Simulation summary

Q: What does DFT-r2SCAN give for AuBiAs2 [C2/m]?
A: The mean Bader charge (Au) is -0.43 e, the mean Bader charge (Bi) is 0.55 e and the mean Bader charge (As) is -0.06 e.

Q: What does DFT-r2SCAN give for Sc2Mg2Hf [I4/mmm]?
A: The mean Bader charge (Sc) is 1.04 e, the mean Bader charge (Mg) is -0.33 e and the mean Bader charge (Hf) is -1.43 e.

Q: What does DFT-r2SCAN give for Ca2RhSn6 [Amm2]?
A: The mean Bader charge (Ca) is 1.40 e, the mean Bader charge (Rh) is -1.12 e and the mean Bader charge (Sn) is -0.28 e.

Task: estimate the r2SCAN+rVV10 result for Ba2AtBr3 [P-4m2].
Answer: mean Bader charge (Ba) 1.56 e, mean Bader charge (At) -0.69 e and mean Bader charge (Br) -0.81 e

Q: What does DFT-r2SCAN give for NbMn3Pd12 [P4/mmm]?
A: The mean Bader charge (Nb) is 1.55 e, the mean Bader charge (Mn) is 0.95 e and the mean Bader charge (Pd) is -0.37 e.

Q: What does DFT-r2SCAN give for Pd2PtSe4 [Imma]?
A: The mean Bader charge (Pd) is 0.20 e, the mean Bader charge (Pt) is 0.17 e and the mean Bader charge (Se) is -0.14 e.

Task: estimate the DFT-r2SCAN result for YPtGe [Pnma].
Answer: mean Bader charge (Y) 1.78 e, mean Bader charge (Pt) -1.54 e and mean Bader charge (Ge) -0.23 e

Q: What does DFT-r2SCAN give for Hf3Mn2Ru [Cmmm]?
A: The mean Bader charge (Hf) is 1.24 e, the mean Bader charge (Mn) is -1.03 e and the mean Bader charge (Ru) is -1.67 e.

Task: estimate the r2SCAN+rVV10 result for C13H12N4O [P-1].
Answer: mean Bader charge (C) 0.35 e, mean Bader charge (H) 0.07 e, mean Bader charge (O) -1.20 e and mean Bader charge (N) -1.05 e

Task: estimate the DFT-r2SCAN result for AgPtAuO4 [Imma].
Answer: mean Bader charge (Ag) 0.74 e, mean Bader charge (Pt) 1.64 e, mean Bader charge (Au) 1.12 e and mean Bader charge (O) -0.87 e

Task: estimate the DFT-r2SCAN result for Er(OH)3 [P6_3/m].
Answer: mean Bader charge (Er) 2.27 e, mean Bader charge (O) -1.31 e and mean Bader charge (H) 0.55 e

Q: What does DFT-r2SCAN give for PdAu6Al [Amm2]?
A: The mean Bader charge (Pd) is -0.35 e, the mean Bader charge (Au) is -0.25 e and the mean Bader charge (Al) is 1.86 e.

Task: estimate the DFT-r2SCAN result for Fe14RhIr [P4/mmm].
Answer: mean Bader charge (Fe) 0.15 e, mean Bader charge (Rh) -0.86 e and mean Bader charge (Ir) -1.25 e

Task: estimate the DFT-r2SCAN result for NbVRu2Sb2 [Pm].
Answer: mean Bader charge (Nb) 1.25 e, mean Bader charge (V) 1.12 e, mean Bader charge (Ru) -1.10 e and mean Bader charge (Sb) -0.09 e

Task: estimate the r2SCAN+U result for PbCoOsO6 [P312].
Answer: mean Bader charge (Pb) 1.63 e, mean Bader charge (Co) 1.55 e, mean Bader charge (Os) 2.67 e and mean Bader charge (O) -0.98 e

Task: estimate the r2SCAN+U result for Li2MnV(PO4)2(OH)2 [P-1].
Answer: mean Bader charge (Li) 0.91 e, mean Bader charge (Mn) 1.91 e, mean Bader charge (V) 2.07 e, mean Bader charge (H) 0.62 e, mean Bader charge (P) 3.88 e and mean Bader charge (O) -1.48 e